Formula; Symmetry; Case; Theory; Remark; Result
AuC2InTi4; P-6m2; point defect Pb_In, 1 in 4; DFT-HSE06; -; substitution energy E_sub 0.31 eV
BrHIY; P-6m2; point defect V_Y^× (site 1 of 2), 32-atom cell; vdW-DF2; doubtful: the moment doesn't fit the electron count, so bands are partly filled on this k-mesh; "total spin magnetic moment of the cell 0.770 μB; largest local magnetic moment (spin contribution) 0.077 μB"
AuFe2Pd8; -; (001) thin film, about 12 Å thick (on the ordered crystal's own axes); DFT-HSE06; -; computed Eg 0.00 eV
La2ZnPtO6; P21/c; (010) surface, 8.6 Å film; DFT-PBEsol; -; conduction band minimum below the vacuum level 4.78 eV
Ag2O11V4; P-1; point defect Zr_V (site 2 of 2), 1 in 8; r2SCAN-L; -; "total spin magnetic moment of the cell 1 μB; largest local magnetic moment (spin contribution) 0.414 μB"
Co7Cu7Ru2; P3m1; point defect Ir_Co (site 5 of 7), 4.76% Ir; DFT-r2SCAN; -; "electronic DOS in a window of about ±0.4 eV centered on the Fermi energy 0.639 states/eV per atom; degree of spin polarisation around EF -35.82 %; total spin magnetic moment of the cell 36.57 μB; largest local magnetic moment (spin contribution) 1.985 μB"
O6RuScSr2; C2/m; point defect V_Sr^×, 30-atom cell; DFT-r2SCAN; "not the ground state; doubtful"; computed largest energy gap near the Fermi level 0.227 eV
Ga5Al3N6As2; P3m1; S substituting for As (next to 4 Ga), 1 in 6; DFT (LDA); doubtful: it includes the strain energy of another functional's geometry; substitution energy E_sub -2.63 eV